crystal & space group & system & method & density of states within about 0.4 eV of the Fermi energy [states/eV per atom] \\
\hline
Ga2AlN2P & P63mc & Sb substituting for P, 1 in 6 & r2SCAN+SOC & 0.064 \\